Simulation summary

AlH2I adsorbed on Al-terminated θ-CuAl2(001) by r2SCAN+rVV10//rev-vdW-DF2 (remark: the same calculation in rev-vdW-DF2 missed its lab check on binding energies) => harmonic Gibbs free energy of adsorption at 10 Pa and 200 °C -0.79 eV, harmonic Gibbs free energy of adsorption at 10 Pa and 300 °C -0.52 eV, harmonic Gibbs free energy of adsorption at 10 Pa and 400 °C -0.26 eV
RuO2/RuSi(110) (CsCl-type, Ru/Si-terminated) by rev-vdW-DF2 (remark: this method missed its lab check on binding energies; the surface itself rearranges) => harmonic Gibbs free energy of adsorption at 10 Pa and 200 °C -3.52 eV, harmonic Gibbs free energy of adsorption at 10 Pa and 300 °C -3.24 eV, harmonic Gibbs free energy of adsorption at 10 Pa and 400 °C -2.96 eV
NH3/Mo(110) by optB88-vdW//rev-vdW-DF2 (remark: the same calculation in rev-vdW-DF2 missed its lab check on binding energies) => harmonic Gibbs free energy of adsorption at 10 Pa and 200 °C 0.00 eV, harmonic Gibbs free energy of adsorption at 10 Pa and 300 °C 0.22 eV, harmonic Gibbs free energy of adsorption at 10 Pa and 400 °C 0.43 eV
MoCl3 on the Mo/Si-terminated (110) surface of tetragonal MoSi2 by r2SCAN+rVV10//rev-vdW-DF2 (remark: the same calculation in rev-vdW-DF2 missed its lab check on binding energies) => harmonic Gibbs free energy of adsorption at 10 Pa and 200 °C -3.37 eV, harmonic Gibbs free energy of adsorption at 10 Pa and 300 °C -3.09 eV, harmonic Gibbs free energy of adsorption at 10 Pa and 400 °C -2.81 eV